Simulation summary

Compound, Symmetry, System, Theory, Remark, Result
2×1 reconstruction of Si(100) with one H at each end of every dimer, -, "ordered monolayer of the alkyne C12H5F17 (Si-H* + R-C≡CH → Si-CH=CHR*, R = 1H,1H,2H,2H-perfluorodecyl)", BEEF-vdW on rev-vdW-DF2 geometries, this kind of calculation missed its lab check, grafting density that minimizes the energy per molecule (candidates 2.26 and 3.38) 2.26 molecules/nm²
BaCu2P4, Fddd, "crystal structure from r²SCAN, cell edges a, b, c in order of increasing length", PBEsol, -, "a-axis ρ₀λ figure of merit in the constant-mean-free-path approximation 65.3 ×10⁻¹⁶ Ω m²; ρ₀λ product along b (constant mean free path approximation) 57.6 ×10⁻¹⁶ Ω m²; ρλ along the c axis at constant λ 68.0 ×10⁻¹⁶ Ω m²; ρλ (constant λ, from direction-averaged σ) 63.3 ×10⁻¹⁶ Ω m²"
"NH2- and NH-covered beta-phase Si3N4(0001) (6.0 and 6.0 per nm², respectively)", -, "B atom (in B2H5; bonded to 3 H and B, and to N of the surface; one of 2 alike) of the adsorbed product of the step N-H* + B2H6 → N-B2H5* + H2, adsorbate coverage of 0.67 per nm²", r2SCAN+rVV10, the product may have lower forms, smallest bond length d(B–H) 1.20 Å; length of the longest boron–hydrogen bond 1.34 Å; B-B bond distance 1.87 Å; B–N bond length to the surface 1.55 Å; z coordinate relative to the highest non-hydrogen atom of the slab without adsorbate 1.3 Å
two-atom system of uncharged Mg and Te in free space, -, "ΔE = E_pair − ΣE_atom, lowest electronic state identified", scalar-relativistic MP2, not checked against measurements; the basis may hold a barely bound electron too tightly, interaction energy at a separation of 0.4 Å 2235.4 eV
an extra Na atom in amorphous Zr2Al2O7, -, "charge +1, Fermi level at mid-gap, mean over cells' lowest sites", PBEsol on r2SCAN geometries, not checked against measurements; a learned potential made the glass, E_sol (ref. bulk Na) -1.25 eV; dissolution energy with respect to a free Na atom -2.40 eV
rock-salt magnesium oxide, -, Na interstitial defect (Na_{i}), r2SCAN with HSE06 band edges, a lower state may be missing, upper limit of the stable charge-state range 1 e; minimum stable charge state 0.00 e
hexafluorobutadiene adsorbed on α-cristobalite SiO2(101) with 2.4 OSiMe3 and 2.4 OH per nm², -, molecularly adsorbed at 0.61 per nm², ωB97M-V//r2SCAN+rVV10, "not checked against measurements; one of several forms of this termination; at best metastable, as a reacted form is lower in r2SCAN+rVV10", adsorption energy (negative if bound) -0.53 eV
amorphous InGaZnO4 of low density (4.75 g/cm³), -, "O atom (bonded to 1 In, 1 Ga and 1 Zn; 3.00 Å from the defect) at an O vacancy holding two H (charge +2; as one H on metal and a hydroxyl; the missing O was bonded to 2 In and 1 Zn; nearest metals In at 2.0 Å, Zn at 2.5 Å, Zn at 2.8 Å, Zn at 3.7 Å and Ga at 4.0 Å)", LAK on r2SCAN geometries, such values missed their lab check; a learned potential made the glass; includes a lasting rearrangement of the glass, NQCC C_Q for ¹⁷O 4.89 MHz
CH3C(CH)CH on W(110), -, -, optB88-vdW//rev-vdW-DF2, the same calculation in rev-vdW-DF2 missed its lab check, "E_f (vs. CH4(g), H2(g)) 1.97 eV"
polar orthorhombic zirconia, -, Pt interstitial defect (Pt_{i}), r2SCAN, the spin is unsure; a lower state may be missing; the guest may have taken a host atom's site, number of unpaired electrons in the -2 charge state 0.0
adsorbate-free Ru(0001), -, "N atom (bonded to 2 H, and to 2 Ru of the surface) of intact adsorbed NH2, adsorbate coverage of 0.99 per nm²", r2SCAN+rVV10, -, r(N-H) 1.02 Å; N–Ru bond length to the surface 2.11 Å; z coordinate relative to the highest non-hydrogen atom of the slab without adsorbate 1.7 Å
amorphous In-Ga-Zn oxide (In:Ga:Zn = 2:1:2), -, "O atom (bonded to 1 In, 1 Ga and 1 Zn; 3.34 Å from the defect) at an O vacancy holding two H (charge +2; as one H on metal and a hydroxyl; the missing O was bonded to 2 In, 1 Ga and 1 Zn; nearest metals Zn at 1.9 Å, In at 2.2 Å, Ga at 2.4 Å, In at 2.6 Å and Zn at 3.2 Å)", LAK on r2SCAN geometries, such values missed their lab check; a learned potential made the glass, NQCC C_Q for ¹⁷O 4.15 MHz
conversion of H2O and SiH2(OH)(PH2) to SiH2(OH)2 and PH3 in an aqueous medium, -, "undissociated species, c = 1 mol/L, pure H2O as implicit solvent only", ωB97M-V/SMD//B3LYP-D4, checked against only a few measurements, change in Gibbs energy on reaction at 25 °C -88.4 kJ mol⁻¹; reaction electronic energy -73.3 kJ mol⁻¹
wurtzite-phase ZnO with an uncompensated oxygen vacancy concentration of 6.25% of O sites, -, "Zn48O45 cell at zero stress, most favorable ferroelectric switching path found without constraints in 48 formula units", r2SCAN+rVV10, -, VTS per cation 23.13 Å3; c/a at the transition state 1.600; calculated bandgap (at the transition state) 2.12 eV
L12 Pd3Sn, Pm-3m, r2SCAN structure, HSE06 + Boltzmann transport with a constant mean free path, the same calculation in r2SCAN missed its lab check, weak-field ordinary Hall coefficient at 295 K 31.5 ×10⁻¹⁰ m³/C
rock salt Al0.67Sc0.33N with compensating vacancies on 4.17% of the cation sites and compensating vacancies on 4.17% of the N sites, -, "unstressed, disorder represented by a single Al30Sc16N46 quasirandom cell", LDA, -, unit-cell edge length a 4.186 Å
two-atom system of uncharged Ar and W in free space, -, "ΔE = E_pair − ΣE_atom, lowest electronic state identified", scalar-relativistic CCSD(T), "not checked against measurements; lacks spin-orbit coupling, which matters here", interaction energy at a separation of 1.6 Å 12.67 eV; interaction energy at a separation of 1.8 Å 5.604 eV; interaction energy at a separation of 2 Å 2.543 eV; interaction energy at a separation of 2.2 Å 1.298 eV; interaction energy at a separation of 2.4 Å 0.795 eV; interaction energy at a separation of 2.6 Å 0.420 eV
amorphous oxide with a metal composition of In:Ga:Zn = 3:1:2, -, "O atom (bonded to 2 In and 1 Zn; 3.65 Å from the defect) at interstitial H (charge +1; as a hydroxyl; nearest metals In at 2.6 Å, In at 2.6 Å, In at 2.7 Å, In at 3.1 Å and In at 3.3 Å)", LAK on r2SCAN geometries, such values missed their lab check; a learned potential made the glass, NQCC C_Q for ¹⁷O 4.16 MHz
4H polytype of SiC (P6₃mc) with phosphorus substituted for 2.08% of its silicon atoms (1.0×10²¹ dopants per cm³), -, "charge-neutral periodic doping, quasicubic site bonded to 4 carbon atoms, cell fixed to the undoped r2SCAN lattice, dopant site symmetry 3m, no spin-orbit interaction", HSE06 on r2SCAN geometries, "not checked against measurements; another form is close in energy, and other methods may prefer it", shift of the lowest split CBM level upon doping -0.106 eV; spectral weight carried by the lowest level arising from the conduction-band-edge splitting 33 %; ΔE of the second-lowest split CBM level (doped minus undoped) -0.049 eV; unfolding weight of the second CBM sublevel in order of increasing energy 62 %
O_C in a stack of (001)-oriented m-HfO2 between (001)-oriented TaC electrodes, -, "N = 7.5×10¹³ cm⁻², 1.1 Å from the electrode's outermost plane at interface 1, site with 1 Hf and 5 Ta bonds", LAK, one site in one model; the defect moves or rebonds away from this site; includes another atom's leaving its site; includes a wider rearrangement of the stack; not checked against measurements, formation energy at the electrode's Fermi level (against O2 molecules and graphite) -3.91 eV
CH on I-precovered Rh(111) (6.0 I/nm²), -, cell cross-section 1.01 nm^2, r2SCAN+rVV10//rev-vdW-DF2, the same calculation in rev-vdW-DF2 missed its lab check on clean surfaces; the slab's lower magnetic state isn't used, "E_f (vs. CH4(g), H2(g)) 1.16 eV; E_ads − E_ads(clean surface), positive if weaker 0.56 eV"
a free-standing (111) film of 4 cation layers cut from cubic P-43m HfO2, -, "bare, held to its symmetry", HSE06 on r2SCAN+rVV10 geometries, not checked against measurements; keeps its phase only while its symmetry is held; the k-mesh can miss a band edge, electron affinity from the bulk band edge for the surface with the higher vacuum level 2.39 eV; bulk-referenced electron affinity (lower-vacuum-level side) 2.35 eV
gaseous AlH(CF3), -, name: hydrido(trifluoromethyl)aluminium, ωB97M-V//ωB97X-D3(BJ), -, Al 3p weight in the excess-electron MO of the relaxed anion 46 %; Al 3s weight in the excess-electron MO of the relaxed anion 35 %; H 1s weight in the excess-electron MO of the relaxed anion 9 %; contribution from outside the free atoms' occupied shells to the extra electron's orbital in the optimised anion 4 %; r_rms of the extra electron's orbital in the relaxed anion 1.9 Å
NiSi2 (nickel disilicide), -, "open step edge parallel to [11-2] between (111) terraces, fluorite structure, unreconstructed, terrace ending in a whole Si-Ni-Si layer, one layer high, from the vicinal (021) surface with terraces 3.8 Å wide, third lowest-energy edge termination in PBEsol at midway chemical potentials, whose least coordinated atom is Si with 4 neighbours, stoichiometric", PBEsol, -, drop in ledge energy per repeat length on geometry optimization 369 meV; total coordination deficit per step period relative to the terraces (r_cut = 2.80 Å) 6; period along the step edge 6.60 Å; height of the surface step 3.11 Å